Calculated properties

P substituting for Al at the Σ3 (111)[1-10] symmetric tilt grain boundary in CsCl-type RuAl, substituting on the most open Al site, one solute atom per 0.62 nm²; r²SCAN (remark: not checked against measurements); E_seg vs. substitutional solute in bulk RuAl (E_seg < 0: segregation favored) 1.38 eV